Compound  Space group  Case  Method  Remark  Result
the reaction Mo(CH2CHCH2)Cp(CO)* → Mo(CH2CHCH2)(Cp)* + CO* on Mo(321)  -  -  optB88-vdW//rev-vdW-DF2  this method puts whole depositions too far uphill  energy change of the surface reaction, each species adsorbed on its own -0.11 eV
wurtzite aluminium nitride  P63mc, #186  carbon-for-nitrogen substitution adjacent to a hydrogen interstitial, charge 0, atom: N with 4 Al at 1.87 to 1.89 Å, 3.2 Å from the defect  r2SCAN ΔSCF  such values missed their lab check  binding-energy shift of the N 1s photoemission peak from its position in the defect-free material -0.04 eV; initial-state component of the nitrogen 1s XPS chemical shift, referenced to the defect-free host -0.05 eV; screening contribution to the N 1s binding-energy shift with respect to the pristine crystal 0.01 eV
Al-terminated C2/m CuAl(001) with one adsorbed C atom per cell  -  cut with its top layer 0.22 Å above the next (Al) layer, termination variant 1, 146 Å² surface cell, cell with β = 125°  PBEsol + Boltzmann transport  the same calculation in r2SCAN missed its lab check on pure metals; the bare face reconstructs in this cell  non-specularity 1 − p of electron scattering (0 if specular) 0.713; ⟨Δρ·d⟩ per surface, average over current directions, thick film 16.55 μΩ cm nm; (ρ − ρ_bulk)·d per surface of a thick film, current parallel to [010] 12.52 μΩ cm nm; (ρ − ρ_bulk)·d per surface of a thick film, current parallel to [100] 20.55 μΩ cm nm; diffuse scattering cross section per defect 22.7 Å²; rise in ρd above the clean-surface value, normalised to one defect per nm² 5.26 μΩ cm nm
amorphous In-Ga-Zn oxide (In:Ga:Zn = 1:4:1)  -  Ga atom (bonded to 4 O; 2.83 Å from the defect) at an O vacancy (charge 0; the missing O was bonded to 3 Ga; nearest metals Ga at 1.4 Å, Ga at 1.6 Å, Ga at 2.1 Å, Ga at 2.8 Å and Ga at 3.4 Å)  HSE06 on r2SCAN geometries  such values missed their lab check; a learned potential made the glass  nuclear quadrupole coupling constant C_Q of ⁷¹Ga -14.9 MHz
amorphous InGaZnO4 generated with a cooling rate of 270 K/ps  -  H atom (neighbours Zn at 1.79 Å (which has 4 O), In at 2.06 Å (4 O); nearest O at 2.43 and 2.52 Å) with the most spin in its sphere at interstitial H (charge 0; as H on metal; nearest metals Zn at 1.8 Å, In at 2.1 Å, In at 2.7 Å, Ga at 3.2 Å and In at 3.5 Å)  r2SCAN  a learned potential made the glass; the structure isn't a minimum in HSE06; this form is never the stable one in HSE06  ¹H isotropic hyperfine coupling constant 673 MHz; smallest-magnitude principal value of the ¹H hyperfine tensor 670 MHz; intermediate-magnitude principal value of the ¹H hyperfine tensor 672 MHz; strongest principal hyperfine coupling to the hydrogen-1 nucleus 677 MHz
removal of one fluorine atom from a free CHF=CF molecule to leave C2HF  -  parent molecule: 1,2-difluorovinyl radical  r2SCAN-D4//ωB97X-D3(BJ)  not checked against measurements  bond dissociation energy at 0 K 2.72 eV
W(110) (clean surface)  -  reaction WCl5 → WCl4* + Cl* at a full inhibitor layer of (dimethylamino)trimethylsilane (bound by SiMe3(NMe2) → SiC5H14N* + ½ H2; 2.0 per nm²), 1.48 nm² cell  r2SCAN+rVV10  not checked against measurements; other bonds change too; the inhibitors move aside, over an unknown barrier  ΔE_rxn (separated reactants → adsorbed products) -5.24 eV
alpha-MoSi2  I4/mmm  r2SCAN structure  r2SCAN with spin–orbit coupling + Boltzmann transport with a constant relaxation time  the same calculation in r2SCAN missed its lab check on Hall coefficients for a constant mean free path  ordinary Hall coefficient R0 at 295 K in a weak field parallel to a (negative for electron-like carriers) -7.94 ×10⁻¹⁰ m³/C; low-field ordinary Hall coeff. (295 K, B ∥ c, n-type negative) 55.0 ×10⁻¹⁰ m³/C; directionally averaged low-field Hall coefficient R0 at T = 295 K 13.1 ×10⁻¹⁰ m³/C
isolated Ta atom on defective free-standing ML 1T-ZrS2 (one V_S, upper S sublayer)  -  where it lands from above, in a periodic sheet of 47 atoms  HSE06+rVV10 on r2SCAN+rVV10 geometries  -  E_HOMO − E_vac (atom side) -5.54 eV; LUMO energy relative to the vacuum level on the atom's side -4.68 eV
amorphous SiO2 network averaging 1/6 OH group per Si atom (model stoichiometry Si36O75H6)  -  one CH4 molecule, at one cell's lowest site, centred 3.3 Å from the nearest atom of the undisturbed glass, closest contact H to O 2.73 Å, at rest  r2SCAN+rVV10  the glass is a bond-switching model  rigid-host harmonic ω_max of the guest 3140 cm⁻¹; 2nd highest harmonic frequency of the guest (host atoms fixed) 3130 cm⁻¹; rigid-host harmonic frequency ω of guest mode 3 (in descending order of frequency) 3110 cm⁻¹; 4th highest harmonic frequency of the guest (host atoms fixed) 3000 cm⁻¹; 5th highest harmonic frequency of the guest (host atoms fixed) 1540 cm⁻¹; 6th highest harmonic frequency of the guest (host atoms fixed) 1540 cm⁻¹
the gas-phase ligand exchange MoO2F2 + AlH(CH3)2 → MoH(O)2F + Al(CH3)2F  -  -  transition-state theory with Eckart tunneling on ωB97M-V//ωB97X-D3(BJ)  not checked against measurements; in ωB97M-V at 300 °C it's limited by collisions, so only an upper bound; overstated, as the saddle lies below the reactants  high-pressure-limit log₁₀(reaction efficiency per collision) at 100 °C 0.0; high-pressure-limit log₁₀(reaction efficiency per collision) at 200 °C 0.0; high-pressure-limit log₁₀(reaction efficiency per collision) at 300 °C 0.0; high-pressure-limit log₁₀(reaction efficiency per collision) at 400 °C 0.0
HfF4(100) plus one HfF4 unit  -  reaction Hf(PMe3)* + PMe3(g) → Hf(PMe3)2* at the added Hf atom (originally bonded to 6 F), 1.52 nm² cell  ωB97M-V//r2SCAN+rVV10  not checked against measurements; a state may be metastable  reaction energy ΔE for taking up the ligand -1.18 eV
free-standing monolayer 1T-PtSe2 with one Pt vacancy and one adsorbed Co atom  -  where it lands from above, in a periodic sheet of 47 atoms  HSE06+rVV10 on r2SCAN+rVV10 geometries  the spin state depends on the k-mesh  E_HOMO − E_vac (atom side) -4.99 eV; LUMO energy relative to the vacuum level on the atom's side -4.43 eV
beta-trisilicon tetranitride  P63/m, #176  carbon-for-silicon substitution adjacent to a nitrogen vacancy, charge +3, on the N site with 3 Si at 1.73 Å, atom: Si with 3 N at 1.65 to 1.66 Å, 2.4 Å from the defect  r2SCAN  -  ground-state q_Bader(Si) 2.96 e; shift in the QTAIM atomic charge of Si from its value in the defect-free crystal -0.12 e
Mo(C6H6)(NH2) adsorbed on Mo/N-terminated β-Mo2N(001)  -  -  r2SCAN+rVV10//rev-vdW-DF2  the same calculation in rev-vdW-DF2 missed its lab check  E_form using solid Mo and CH4, NH3 and H2 gases as references 5.34 eV
IrF3 + H⁺ + 2e⁻ channel in the electron ionization of gas-phase IrHF3  -  -  PBE0-D3(BJ)//ωB97X-D3(BJ)  not checked against measurements  thermochemical threshold at 0 K 16.08 eV
gas-phase reaction SiF(OMe)3 → SiF(OMe)2 + OMe  -  -  a collision-limit estimate on ωB97M-V//PBE0-D3(BJ)  not checked against measurements  common logarithm of an upper bound on the high-pressure-limit rate constant in s⁻¹ at 200 °C -37.5; common logarithm of an upper bound on the high-pressure-limit rate constant in s⁻¹ at 300 °C -27.5; common logarithm of an upper bound on the high-pressure-limit rate constant in s⁻¹ at 400 °C -20.5
wurtzite AlN with Sc on 50% of the cation sites  -  (0001) film at 0% biaxial strain, one quasi-random Al24Sc24N48 cell  r2SCAN  the same calculation in r2SCAN+rVV10 missed its lab check  thickness-extensional coupling factor squared, k_t² 39.8 %
oxygen vacancy with incorporated nitrogen near the interface between amorphous Al2O3 and the amorphous InGaZn4O7 beneath it  -  0.2 Å into the amorphous InGaZn4O7 from interface 2  HSE06  one site in one model; the glass itself may hold the carrier; includes a wider rearrangement of the stack; this method missed its lab check  Fermi level above the amorphous InGaZn4O7 VBM at which charge states +3 and -1 have equal formation energy 1.87 eV
diamond cubic Si  Fd-3m  interstitial Ti, net spin 3 μB at charge +1 and 2 μB at charge 0  HSE06  this level is far from its measurements  offset ΔQ of the potential energy curve minima for charge states +1 and 0 0.68 amu^½ Å; ΔR_max between charge states +1 and 0 0.04 angstrom
anatase TiO2 with 1 La for Ti and 1 interstitial H in 16 formula units  -  lowest arrangement found, stress-free  PBEsol  the same calculation in r2SCAN+rVV10 missed its lab check; the rutile cell is partly reconstructed; the rutile cell can't hold a distortion that may lower it; these methods wrongly put other TiO2 phases below rutile  relative energy (rutile = 0) -58.8 meV per formula unit
decomposition of surface-bound CHC to surface-bound C2 and hydrogen adatom on Ni(111)  -  -  rev-vdW-DF2  not checked against measurements  energy change of the surface reaction, each species adsorbed on its own 0.51 eV
Mg-Si co-doped wurtzite GaN with 16.7% Mg and 16.7% Si on the cation sites  -  (0001) film at -2% biaxial strain, one quasi-random Ga32Mg8Si8N48 cell  LDA  not checked against measurements  ε11^S (static, ⊥ c) 9.20; static dielectric constant parallel to c at constant strain, ε∥^S 10.46
Y3Cu4Si4  Immm, #71  r2SCAN structure, axes a < b < c  r2SCAN  -  ρ₀λ product along a (constant mean free path approximation) 21.6 ×10⁻¹⁶ Ω m²; ρ₀λ product along b (constant mean free path approximation) 30.1 ×10⁻¹⁶ Ω m²; ρ₀λ product along c (constant mean free path approximation) 49.9 ×10⁻¹⁶ Ω m²; ρλ product (constant mean free path, from the direction-averaged conductivity) 30.1 ×10⁻¹⁶ Ω m²
amorphous indium gallium zinc oxide with an atomic ratio of In:Ga:Zn = 5:1:6  -  O atom (bonded to 2 In and 1 Zn; 1.93 Å from the defect) at interstitial H (charge -1; as a hydroxyl; nearest metals In at 2.6 Å, In at 2.7 Å, In at 2.7 Å, Zn at 2.8 Å and Ga at 2.9 Å)  LAK on r2SCAN geometries  such values missed their lab check; a learned potential made the glass; metals trap two of the electrons, and in HSE06 such forms are almost never as stable as charge +1; includes a lasting rearrangement of the glass  C_Q(¹⁷O) 3.48 MHz
the intermediate in the aqueous cleavage of the Ge-O bond of GeH(GeH3)2-OH (a cluster model of germanium) by H3PO4  -  3 further explicit waters, etchant at 1 mol/L, associative path; at this point: adduct  ωB97M-V/SMD//B3LYP-D4  -  Wiberg bond order between the central Ge and the leaving O 0.16; IAO net charge q(Ge) of the central atom 0.51 e; IAO atomic charge on the departing O atom -0.76 e
EtOH adsorbed on chlorinated monoclinic HfO2(-111), with 2.3 terminal Cl and 6.9 bridging Cl per nm²  -  coverage 0.76 per nm², intact  r2SCAN+rVV10  -  deformation energy of the substrate 0.64 eV; E_def(adsorbate) 0.05 eV; adsorbate-slab interaction energy, excluding deformation energies -1.30 eV; nonlocal correlation contribution to the adsorption energy (dispersion) -0.28 eV
gaseous WF2(NH2)  -  name: amidodifluorotungsten  ωB97M-V without VV10//ωB97X-D3(BJ)  not checked against measurements; a ground state's spin is unsure  mean static electronic polarizability volume α′ 8.40 Å^3
Zr(NMe2)4 adsorbed on bare Ge(100), with buckled dimers (p(2×2))  -  coverage 0.78 per nm², intact  ωB97M-V//r2SCAN+rVV10  the same calculation in r2SCAN+rVV10 missed its lab check  energy of adsorption, negative when adsorption is favorable -3.35 eV
CH2NH2 adsorbed on Si-terminated ZrSi2(021) (axes c < a < b)  -  -  rev-vdW-DF2  -  shortest interfacial C–Si bond, adsorbate C to surface Si 1.93 angstrom; shortest interfacial N–Zr bond, adsorbate N to surface Zr 2.40 angstrom; d_C–H of the adsorbed species 1.10 angstrom; d_C–N of the adsorbed species 1.49 angstrom; d_N–H of the adsorbed species 1.03 angstrom
F⁻-induced Si–Si bond scission in the silicon model cluster SiH2(OH)–SiF3 in water  -  3 further explicit waters, etchant at 1 mol/L, associative path  ωB97M-V/SMD//B3LYP-D4  this method missed its lab check  reactant complex (RC) electronic energy relative to infinitely separated reactants -59.8 kJ/mol; relative electronic energy of TS1 (Si–F bond forming, separated reactants = 0) -48.3 kJ/mol; ΔEel (separated reactants → INT1 adduct) -79.6 kJ/mol; ΔEel(TS2, Si–Si cleavage) vs. separated reactants -75.2 kJ/mol; electronic energy of the post-cleavage intermediate Int2 (new ligand on the central atom) relative to the separated-reactant asymptote -89.1 kJ/mol; electronic energy of the third intermediate relative to the separated reactants (with the bond broken and a new group on the center) -92.3 kJ/mol
Cu  Fm-3m  solute Mn on the (111) surface, unreconstructed, with the A step (close-packed, with a square microfacet), on the vicinal (557) surface with terraces 12.4 Å wide, one Mn per 7.6 Å of step, with Mn in place of a step-edge Cu atom  RPBE on rescaled PBEsol geometries  -  local magnetic moment on Mn 4.1 Bohr magnetons